Calculated properties

crystal & theory & ideal work of separation [J/m²] & shortest nearest-neighbour distance across the interface [Å] & interfacial dipole shift [eV] \\
\hline
orthorhombic HfGeTe₄(010)/half-Heusler HoNiSb(110) stack & r2SCAN+rVV10 & 0.74 & 2.46 & 0.78 \\